Computed values

the reaction Ru(cyclo[CCH2CH2CHCHCH2CH2CH])* → Ru* + cyclo[CCH2CH2CHCHCH2CH2CH]* on Ru(0001) | rev-vdW-DF2 (remark: this method puts whole depositions too far uphill) | reaction energy for separately adsorbed reactants and products: -0.08 eV
bare W(110), reaction Mo(C6H6)2 → C12H11Mo* + H* (by C-H scission) at a full inhibitor layer of butanethiol (bound by BuSH → C4H9* + S* + ½ H2; 2.7 per nm²), 1.48 nm² cell | r²SCAN+rVV10 (remark: not checked against measurements; a structure isn't fully relaxed; the inhibitors move aside, over an unknown barrier) | reaction energy with the products still adsorbed, referenced to the separated reactants: -0.11 eV
amorphous SiO2 with 4.1 OH per 100 Å² of surface, reaction [C2H3O2]* + HfCpCl3 → Cl* + [C2H3O2]Hf(C5H5)Cl2 (HfCpCl3 = trichloro(cyclopentadienyl)hafnium) at a full inhibitor layer of acetic acid (bound by AcOH + OH* → C2H3O2* + H2O; 3.4 per nm²), 1.45 nm² cell | optB88-vdW//r²SCAN+rVV10 (remark: not checked against measurements; one patch of a glass that a learned potential made; the slab has a lower form) | reaction energy with the products still adsorbed, referenced to the separated reactants: -0.93 eV | ΔE_r for non-interacting reactants going to non-interacting products: 0.36 eV
the reaction CH3Cl* → CH3* + Cl* on Si-terminated ZrSi2(021) (axes c < a < b) | rev-vdW-DF2 (remark: not checked against measurements) | reaction energy for separately adsorbed reactants and products: -2.41 eV